Mn₂NiGe₂ (Pmc2₁, orthorhombic)
functional: r²SCAN
average partial charge on manganese by Bader partitioning: 0.51 e
average partial charge on nickel by Bader partitioning: -0.22 e
average partial charge on germanium by Bader partitioning: -0.40 e

Sr₂Pd₄Zn₃Al (P4̄m2, tetragonal)
functional: r²SCAN
average partial charge on strontium by Bader partitioning: 1.40 e
average partial charge on palladium by Bader partitioning: -1.13 e
average partial charge on zinc by Bader partitioning: 0.11 e
average partial charge on aluminum by Bader partitioning: 1.39 e

Hf₂CoGa₃ (Cm, monoclinic)
functional: r²SCAN
average partial charge on hafnium by Bader partitioning: 1.45 e
average partial charge on cobalt by Bader partitioning: -0.89 e
average partial charge on gallium by Bader partitioning: -0.67 e

Ba₂MoO₅ (I4mm, tetragonal)
functional: r²SCAN
average partial charge on barium by Bader partitioning: 1.62 e
average partial charge on molybdenum by Bader partitioning: 2.68 e
average partial charge on oxygen by Bader partitioning: -1.18 e

Sc₄Hf₃NbN₈ (R3̄m, rhombohedral)
functional: r²SCAN
average partial charge on scandium by Bader partitioning: 1.79 e
average partial charge on hafnium by Bader partitioning: 2.17 e
average partial charge on niobium by Bader partitioning: 1.81 e
average partial charge on nitrogen by Bader partitioning: -1.93 e

PtAgAu₃ (C2/c, monoclinic)
functional: r²SCAN
average partial charge on platinum by Bader partitioning: -0.17 e
average partial charge on silver by Bader partitioning: 0.32 e
average partial charge on gold by Bader partitioning: -0.05 e

ZrMnNi (Imma, orthorhombic)
functional: r²SCAN
average partial charge on zirconium by Bader partitioning: 1.25 e
average partial charge on manganese by Bader partitioning: -0.24 e
average partial charge on nickel by Bader partitioning: -1.01 e

ScNi5 (P6/mmm)
functional: r²SCAN
average partial charge on scandium by Bader partitioning: 1.67 e
average partial charge on nickel by Bader partitioning: -0.33 e